Calculated properties

tetragonal MgRhSc₂ (#123) by r2SCAN → optical reflectivity R at 450 nm 38 %, optical reflectivity R at 550 nm 51 %, optical reflectivity R at 633 nm 55 %, optical reflectivity R at 650 nm 55 %